Computed values

Crystal & Case & Theory & Remark & Result \\
\hline
gas-phase reaction Sn(OMe)4 → Sn(OMe)3 + OMe & - & CCSD(T)//PBE0-D3(BJ) & not checked against measurements & bond dissociation enthalpy at 298 K 315.8 kJ mol⁻¹ \\
tetragonal (P42/nmc) Hf0.5Zr0.5O2 with Sb on 12.5% of the cation sites and compensating vacancies on 3.12% of the O sites & stress-free, one quasi-random Hf14Zr14Sb4O62 cell & r2SCAN+rVV10 & this method missed its lab check; the tetragonal cell is distorted, and is tetragonal only on average & energy relative to the polar o-phase (Pca2_1) -16.1 meV per formula unit \\
gallium nitride & Ar at an interstitial site & HSE06 & the carriers may be the host's own; a lower state may be missing; the host's gap may be too narrow; this method missed its lab check & E(+/2+) - E_VBM 0.72 eV; E_CBM - E(+/2+) 2.50 eV; E(0/+) - E_VBM 1.37 eV; E_CBM - E(0/+) 1.84 eV \\
K–Ir pair (neutral atoms, isolated) & lowest electronic state found, the interaction energy over the bare nuclei's repulsion & scalar-relativistic r2SCAN & not checked against measurements; lacks spin-orbit coupling, which matters here & screening function Φ(R = 1.6 Å) 0.000530; screening function Φ(R = 1.8 Å) 0.000170; screening function Φ(R = 2 Å) -1.1e-05; screening function Φ(R = 2.2 Å) -0.000121 \\
(0001)-oriented α-Al2O3 with its surface hydroxylated to 15.3 bridging OH per nm² & Cl atom (bonded to Hf; accepting an H bond from O; one of 4 alike) of intact adsorbed HfCl4, coverage 0.73 per nm² & HSE06 ΔSCF on r2SCAN+rVV10 geometries & not checked against measurements & ΔBE(Cl 2p3/2) vs. Cl bonded to Hf in HfCl4(g) -4.06 eV \\
gas-phase reaction e + TeF2 → TeF + F⁺ + 2e & - & B2GP-PLYP-D3(BJ)//ωB97X-D3(BJ) & not checked against measurements & 0 K thermochemical limit for the reaction 20.95 eV \\
decomposition of adsorbed MoO2Cl2 to adsorbed MoOCl2 and adsorbed O on the silicon-terminated (10-11) face of hexagonal MoSi2 & - & RPBE//rev-vdW-DF2 & the barrier may be too low, as DFT didn't follow the whole path & reaction barrier measured from the adsorbed reactant 1.02 eV; transition-state energy referenced to the vapour-phase reactant -0.55 eV \\
hydrogen abstraction from CH3CH2OH* by hfac* yielding CH3CH2O* and Hhfac* on the (0001) face of ruthenium & Hhfac: hexafluoroacetylacetone (enol), hfac: hexafluoroacetylacetonate & harmonic transition-state theory on optB88-vdW//rev-vdW-DF2 & the same calculation in rev-vdW-DF2 missed its lab check on barriers; a lower minimum lies just before the saddle; no saddle was found on the path & lg(kf/s⁻¹) at 200 °C, site-normalised, unit coverages 11.8; lg(kf/s⁻¹) at 300 °C, site-normalised, unit coverages 11.9; lg(kf/s⁻¹) at 400 °C, site-normalised, unit coverages 12.0 \\
Si-Si bond cleavage in Si(OH)3-SiH3 (a cluster model of silicon) by OH⁻ in aqueous solution & 3 further explicit waters, etchant at 1 mol/L, associative path & LC-ωPBE-D3(BJ)/SMD//B3LYP-D4 & this method missed its lab check & ΔG of the reactant complex vs. separated reactants (25 °C) -8.9 kJ mol⁻¹; Gibbs free energy difference ΔG at 25 °C of transition state 1 (Si-O formation accompanied by H transfer) with respect to the sum of the isolated reactants 40.4 kJ mol⁻¹; free-energy difference at 25 °C (first intermediate, an adduct, minus separated reactants) 21.8 kJ mol⁻¹; Gibbs free energy of TS2 (Si–Si bond cleavage) relative to the separated reactants at 25 °C 34.1 kJ mol⁻¹; relative Gibbs energy ΔG of INT2 (bond cleaved, incoming group bound to the central atom, 25 °C, separated reactants as zero) -2.5 kJ mol⁻¹; free energy of the third activated complex (H transfer) relative to the sum of the individual reactant free energies at 25 °C 1.9 kJ mol⁻¹ \\
amorphous In-Ga-Zn-O (In:Ga:Zn = 3:1:1) & O atom (bonded to 4 In; 3.68 Å from the defect) at interstitial H (charge -1; as a hydroxyl; nearest metals In at 2.7 Å, In at 2.8 Å, In at 2.9 Å, Ga at 2.9 Å and Zn at 3.1 Å) & LAK on r2SCAN geometries & such values missed their lab check; a learned potential made the glass; it may ionize in a larger cell; metals trap two of the electrons, and in HSE06 such forms are almost never as stable as charge +1; includes a lasting rearrangement of the glass & NQCC C_Q for ¹⁷O 2.57 MHz \\
the gas-phase ligand exchange Al(CH3)2Cl + SiH3N(CH3)2 → Al(N(CH3)2)(CH3)2 + SiH3Cl & - & ωB97X-D3(BJ) & - & new Al–N bond length in the first product 1.78 Å; Mayer bond order of the new Al-N bond in the first product 1.14; Hirshfeld atomic charge of aluminum in product 1 0.57 e; Si-Cl bond length in the second product (bond formed by the reaction) 2.05 Å; Mayer bond order between the newly bonded Si and Cl atoms in the second product 1.13; charge on the silicon centre in the second product by Hirshfeld partitioning 0.34 e \\
InAs (F-43m) at 6.25% Cd occupancy of the In site (1.1×10²¹ Cd atoms per cm³) & periodic array of neutral dopants, at the undoped r2SCAN+rVV10 lattice, no spin-orbit coupling & r2SCAN & not checked against measurements & Fermi velocity relative to that of the undoped band, corrected for supercell zone folding 0.99; unfolded spectral weight at the Fermi wave vector kF 87 %; Cd-projected weight of the band at EF 4.3 %; contribution of the replaced host atom to the band at the Fermi surface before doping 1.7 % \\
amorphous SiBCN with 8 at.% H (Si28B24N54C8H10 model) & one Kr atom, at one cell's bottleneck, in a ring of 8 Si, 3 B and 11 N atoms, centred 1.94 Å from the nearest atom of the undisturbed glass, closest contact Kr to H 2.37 Å & PBE0-D3(BJ) on r2SCAN+rVV10 geometries & not checked against measurements; the glass is a bond-switching model & permeation activation energy EP (maximum along the most favorable pathway through the glass, measured from the free gas) 2.03 eV \\
HfF4 (100) with one HfF4 unit added & reaction Hf* + F* + SiCl4(g) → HfCl* + SiFCl3(g) at the added Hf atom (originally bonded to 6 F), 1.52 nm² cell & RPBE//r2SCAN+rVV10 & not checked against measurements & reaction energy of ligand uptake -0.13 eV \\
monoclinic gallium(III) oxide & Cu at an interstitial site & DD-RSH-CAM & a lower state may be missing; a further charge may be stable; this method missed its lab check & lowest stable charge state 0.00 e \\
pristine (010) facet of Pnma NiSi (smallest lattice constant b) & surface Ni atom (bonded to 4 Si, and to Cl of the adsorbate; 0.1 Å above the adsorbate-free surface's top heavy atom) beside intact adsorbed Si2Cl6, coverage 0.89 per nm² & PBEsol ΔSCF on r2SCAN+rVV10 geometries & its lab check passed, but had no case like this; the thin slab distorts; the surface is metastable, as it has a lower form; at best metastable, as a reacted form is lower & Ni 2p3/2 relative binding energy (substrate line set to zero) -0.83 eV \\
reaction Hf(N(CH3)2)3N* → Hf(N(CH3)2)2N* + N(CH3)2* on Hf/N-terminated HfN(100) & - & harmonic transition-state theory on RPBE//rev-vdW-DF2 & the program warned about an electronic state & log10 of the forward rate constant in s⁻¹ at 200 °C 2.1; log10 of the forward rate constant in s⁻¹ at 300 °C 4.0; log10 of the forward rate constant in s⁻¹ at 400 °C 5.4; log10 of the reverse rate coefficient in s⁻¹ per surface site at 300 °C, for unit coverages of the reacting species 6.3 \\
heavily doped InAs (F-43m) with 1.56% substitution of As by O ([O] = 2.8×10²⁰ cm⁻³) & periodic array of neutral dopants, at the undoped r2SCAN+rVV10 lattice, no spin-orbit coupling & TASK on r2SCAN geometries & not checked against measurements; its carriers are neither clearly free nor bound; the conduction band edge is ill-defined & shift of the lowest split CBM level upon doping -0.437 eV; fraction of conduction-band-edge spectral weight in the lowest of the split levels 61 %; shift of the second-lowest split CBM level upon doping 0.497 eV; CB-edge spectral weight in the 2nd-lowest split level 36 % \\
first transition state in the aqueous cleavage of the Si-C bond of SiF3-CH2SiH3 (a cluster model of SiC or SiCO) by acid hydrolysis with H3O⁺ & 3 further explicit waters, etchant at 1 mol/L, associative path; at this point: Si-O forms & B3LYP-D4/C-PCM & the vibrations don't confirm a saddle & Si–C distance to the leaving group 1.818 Å; absolute value of the imaginary frequency 26 1/cm; interatomic distance r(Si-O) for the developing bond 2.938 Å; entering group–reaction centre–leaving group angle 81 degrees \\
CH3-functionalized silicon (111) with a single Si-CH3 bond at each outermost atom & etch step (*Si)3Si(CH3) + HF(g) + H2O(g) → (*Si)2SiF(CH3) + *SiH + H2O(g) (HF breaking the Si-Si back bond, with H2O as the proton's relay), 1.15 nm² cell & transition-state theory on rev-vdW-DF2//r2SCAN+rVV10 & r2SCAN+rVV10 missed its lab check on barriers & common logarithm of the rate coefficient in s⁻¹ for crossing the barrier from the adsorbed state at 25 °C -38.3; common logarithm of the rate coefficient in s⁻¹ for crossing the barrier from the adsorbed state at 250 °C -17.8; common logarithm of the rate coefficient in s⁻¹ for crossing the barrier from the adsorbed state at 600 °C -7.0 \\
Hf0.5Zr0.5O2 in the antipolar Pbca structure with a cation-site Ti doping level of 37.5% & stress-free, one quasi-random Ti12Hf10Zr10O64 cell & LDA & not checked against measurements & ΔE relative to the monoclinic phase 64.6 meV per formula unit \\
gallium phosphide & vacancy on P's site, charge +1, no free-carrier scattering & r2SCAN + T-matrix and Boltzmann transport & this method missed its lab check on dopants that give free carriers; the defect's scattering is probably a little low; a lower structure may have been missed; this charge state may not be the stable one; rough, as an atom is too loosely held to be harmonic & κL at 300 K with 1 × 10¹⁷ defects/cm³ 102 W/m·K; lattice thermal conductivity at 300 K for a defect concentration of 1 × 10¹⁸ cm⁻³ 92.8 W/m·K; κL at 300 K with 1 × 10¹⁹ defects/cm³ 59.2 W/m·K; kph (300 K, defect conc. 1e20 cm⁻³) 21.8 W/m·K \\
Mo(110) with adsorbed BCl3 & - & rev-vdW-DF2 & - & change in zero-point energy upon adsorption -0.01 eV; adsorbate net charge from Bader charge analysis -0.87 e; ΔΦ_ads at an area of 1.12 nm² per adsorbate -0.23 eV; largest harmonic frequency of the adsorbed species 575 1/cm \\
clean (0001) surface of cobalt & reaction C6H17N2Si* + H2O → SiMe2(NMe2)2 + OH* at a full inhibitor layer of bis(dimethylamino)dimethylsilane (bound by SiMe2(NMe2)2 → SiC6H17N2* + ½ H2; 0.7 per nm²), 1.47 nm² cell, gas at 10 Pa & transition-state theory on optB88-vdW//r2SCAN+rVV10 & r2SCAN+rVV10 missed its lab check on layers' densities and losses & Arrhenius activation energy Ea with the adsorbed state as initial state, T = 250 °C 0.90 eV; log10 of the rate constant from the adsorbed state in s⁻¹ at 250 °C 2.7; log10 of the back-reaction rate constant in s⁻¹ at 250 °C -1.5; Arrhenius desorption energy E_des of the gaseous product, T = 250 °C 1.15 eV; lg(k_des/s⁻¹) for gaseous product desorption, T = 250 °C 9.3; log10 of the reaction probability at 250 °C -9.3 \\